Simulation summary

r²SCAN+rVV10 gives cubic PbTiO$_3$(100) covered by marcasite-type CuSe$_2$(101) (remark: this method failed a lab check: work of separation) a work of interfacial separation of 0.498 J/m2.

r2SCAN meta-GGA gives LiTa6C6F2 [P-4m2] a r2SCAN work of adhesion to Cu(111) of 0.18 J/m2.

r²SCAN+rVV10 predicts that tetragonal LiOH(001) covered by fcc Pt(100) (remark: this method failed a lab check: work of separation) has a work of interfacial separation of 0.533 J/m2.

r²SCAN+rVV10 gives cubic Ba$_2$MgWO$_6$(100) covered by cubic NaCl(100) a work of interfacial separation of 1.03 J/m2, a shortest nearest-neighbour distance across the interface of 2.45 Å and an interfacial dipole energy of 0.195 eV.

DD-r²SCANH with spin-orbit coupling gives CuMg2AlS4 [Pmn21] a calculated VBM–CBM gap of 4.27 eV.

r2SCAN meta-GGA predicts that Bi$_2$ReO$_6$ (bismuth rhenium oxide) [I4/mmm, no. 139] (remark: the magnetic order is undecided) has a maximum local magnetic moment of 0.21 Bohr magnetons, a magnetization of 0.00 T, an abs(P(E$_F$)) of 0.00 % and a ferromagnetic stabilization energy relative to the lowest competing magnetic order of -1 meV per magnetic atom.

r²SCAN+rVV10 gives Ta2V3Ge [P63/mmc] (partner: sapphire(0001)) a work of adhesion to a (0001) sapphire substrate from r2SCAN with rVV10 dispersion of 3.31 J/m2.

r²SCAN+rVV10 gives trigonal SiO$_2$(10$\bar{1}$1) covered by trigonal GeO$_2$(10$\bar{1}$1), fit 2 a shortest nearest-neighbour distance across the interface of 1.60 Å.

r²SCAN+rVV10 with HSE06 band edges predicts that an orthorhombic InI(111)/hexagonal SrCuAs(10$\bar{1}$2) stack has a hole barrier from InI into SrCuAs of -0.995 eV and an electron barrier from SrCuAs into InI of -0.103 eV.

r²SCAN+rVV10 predicts that Im-3m Cs(100) on P21/m Ir4Si5(001) has a work of interfacial separation of 1.22 J/m2, a shortest nearest-neighbour distance across the interface of 3.15 Å and a Φ(Cs) − Φ(Ir$_4$Si$_5$) of -2.26 eV.

r²SCAN+rVV10 gives orthorhombic LaGaO$_3$(100) covered by L21 Co$_2$FeAl(110) a shortest nearest-neighbour distance across the interface of 1.86 Å and an interfacial dipole energy of 0.765 eV.

r²SCAN+rVV10 with HSE06 band edges gives a rock-salt MgO(100)/trigonal CaMg$_2$As$_2$(10$\bar{1}$1) stack a hole barrier from MgO into CaMg$_2$As$_2$ of -3.16 eV and an electron barrier from CaMg$_2$As$_2$ into MgO of 1.69 eV.

r²SCAN+rVV10 with HSE06 band edges predicts that an orthorhombic perovskite NaMgF$_3$(010)/tetragonal SrMoO$_4$(001) stack has a hole barrier from NaMgF$_3$ into SrMoO$_4$ of -1.17 eV and an electron barrier from SrMoO$_4$ into NaMgF$_3$ of 3.26 eV.

dielectric-dependent PBE0 predicts that an amorphous Al$_{0.5}$Sr$_{0.5}$O$_{0.76}$N$_{0.33}$/GaN stack (remark: a learned potential made the glass) has a calculated band-gap energy of the gate insulator of 3.92 eV.

r²SCAN+rVV10 predicts that tetragonal AgAlSe$_2$(101) covered by cubic SrF$_2$(110) has a work of interfacial separation of 0.604 J/m2, a shortest nearest-neighbour distance across the interface of 1.73 Å and an interfacial dipole energy of -1.57 eV.

r2SCAN meta-GGA gives CoNiSi4 [R-3m] a r2SCAN work of adhesion to Cu(111) of 2.45 J/m2, an interfacial energy with Cu(111) (r2SCAN) of 0.62 J/m2 and a ratio of work of adhesion to work of cohesion for the interface with Cu(111) (DFT-r2SCAN) of 0.78.